Simulation summary

WC run on CuAl2-type FeZr2 (101), 10.4 Å film finished: density of electronic states g(E) within roughly 0.2 eV on either side of the Fermi level = 1.243 states/eV per atom
GGA-PBEsol run on trigonal PdTeSe (P3m1), point defect I_Te, 11.1% I finished: unit-cell parameter a = 3.910 Å, lattice parameter c = 4.882 Å, average distance from the impurity site to the 3 nearest atoms = 2.700 Å, ΔV_atom/V_atom = 0.842 %
HSE06@PBE run on trigonal SnGe2SeTe2 (11-20) (P3m1), 4.2 Å film finished: electron affinity = 3.8 eV
GGA-PBE run on CsHg2 (Fd-3m), neutral Hg interstitial, 24-atom cell, Hg-rich finished: defect formation enthalpy ΔHf = -0.1 eV